Calculated properties

AgHgAlGaO$_4$ (P$\bar{6}$m2) (2 + 2 superlattice) was studied in rSCAN, where its density of electronic states g(E) within roughly 0.4 eV on either side of the Fermi level equals 0.285 states/eV per atom.